## 8-cation-layer free-standing (100) slab of NaCl-type MgO (Fm-3m), 2×2 cell, with 4 H2O taken up on each face per 35 Å² cell
r²SCAN+rVV10 results
remark: not checked against measurements
energy relative to the bulk rock salt (Fm-3m) phase and free H2O at 0 K: -70.4 meV per cation